At the ωB97M-V//r2SCAN+rVV10 level, the reaction O-H* + Ru(tmm)(CO)3 → O-Ru(CO)3(tmm·H)* (Ru(tmm)(CO)3 = tricarbonyl(trimethylenemethane)ruthenium) at a full inhibitor layer of benzotriazole (bound by benzotriazole + OH* → C6H4N3* + H2O; 2.1 per nm²), less one molecule per cell, on amorphous SiO₂ with 4.1×10¹⁴ OH/cm² (1.45 nm² surface unit cell) (remark: not checked against measurements; a lower path may exist; one patch of a glass that a learned potential made; the reference layer relaxed to a lower form; the slab has a lower form) shows an apparent barrier (transition state vs. separated reactants) of 0.95 eV, a barrier height measured from the adsorbed state of 1.74 eV and a ΔE_TS = E_TS(with inhibitor) − E_TS(without inhibitor), best site on each surface of 0.82 eV.